Calculated properties

- RuV3 (Fm-3m, no. 225), (110) surface, 6.3 Å slab: r2SCAN+SOC electron work function 4.8 eV
- CoTiP (Pnma, no. 62), (010) surface, 3.5 Å slab: DFT (PBEsol) electron work function 4.4 eV